Simulation summary

We ran HSE06 on a vacant O site near the interface of (001)-oriented monoclinic HfO2 on amorphous SiO2 (2.5 Å into the monoclinic HfO2 from interface 1, at a site bonded to 4 Hf) (remark: one site in one model; a metastable level; this method missed its lab check) and found that its ε_opt(+1→0) above the m-HfO2 VBM is 4.58 eV, its E_relax after vertical transition (+1 → 0) is 1.13 eV, its ε_opt(0→+1) above the m-HfO2 VBM is 2.37 eV, its E_relax after vertical transition (0 → +1) is 1.09 eV and its configuration-coordinate difference ΔQ between the +1 and 0 charge states is 3.9 amu^½ Å.